According to r2SCAN meta-GGA, LiSbS2 in C2/c has a formation enthalpy of -0.77 eV per atom.
According to r²SCAN+rVV10, W2HgAs in P4/nmm has a total magnetic moment per atom of 0.00 Bohr magnetons per atom.
At the DFT (PBE) level, Cr3Re2 in I4/mmm shows a formation enthalpy of 0.04 eV per atom.
At the r2SCAN meta-GGA level, PbCrO3 in Fd-3m shows a density ρ of 8.21 g/cc, an energy above the convex hull of competing phases of 170 meV/atom, a cohesive energy of 4.66 eV per atom and a Fermi-level density of states of 0.52 per eV per atom.
According to DFT (PBE), Ni2CoTe2 in P21/m has a cell volume per atom of 17.7 Å³ per atom.
According to r²SCAN+rVV10, AgBiOS in Pcca has a total magnetic moment per atom of 0.00 Bohr magnetons per atom.
At the DFT (PBEsol) level, Ni4GaGe in Pmn21 shows a cell volume per atom of 11.3 Å³ per atom.
At the DFT (PBE) level, Sn2Mo3F13 in P-1 shows a density ρ of 3.88 g/cc, an energy above the convex hull of competing phases of 16 meV/atom and a cohesive energy of 4.47 eV per atom.
At the r2SCAN meta-GGA level, Mg2MnZn in F-43m shows a cell volume per atom of 17.3 Å³ per atom.
According to r2SCAN meta-GGA, HfFe5 in P6/mmm has a cell volume per atom of 13.7 Å³ per atom.
At the r²SCAN+rVV10 level, LiLuMgTe3 in R3m shows a calculated bandgap of 1.54 eV.
According to r²SCAN+rVV10, BaPtF6 in R-3 has a formation enthalpy of -2.71 eV per atom.
At the r2SCAN meta-GGA level, AlCrVO7 in P21 (element: Li) shows an average binding energy of interstitial Li of 3.35 eV per atom, an average lithium insertion voltage of 3.35 V, a relative volume change on filling with lithium of -3.1 %, an inserted Li per f.u. of 1 and an energy of the Li-filled structure relative to competing phases of 87 meV/atom.
At the r2SCAN meta-GGA level, NbMo3 in Immm shows a density ρ of 9.78 g/cc, an energy above the convex hull of competing phases of 2 meV/atom, a cohesive energy of 5.92 eV per atom and a Fermi-level density of states of 0.48 per eV per atom.
At the r2SCAN meta-GGA level, KSi2BS6 in P1 shows a density ρ of 1.82 g/cc, an energy above the convex hull of competing phases of 56 meV/atom and a cohesive energy of 4.22 eV per atom.
At the r2SCAN meta-GGA level, ThSe2S in Pnma shows a calculated bandgap of 1.39 eV.